| formula | symmetry | case | method | average DOS within approximately ±0.2 eV of the Fermi level [states/eV per atom] | Fermi velocity averaged over the Fermi surface [10⁵ m/s] |
|---|---|---|---|---|---|
| TiTaSi2 | Immm | under biaxial strain of +3% in the (010) plane, other dimensions fixed | LDA | 0.551 | 5.136 |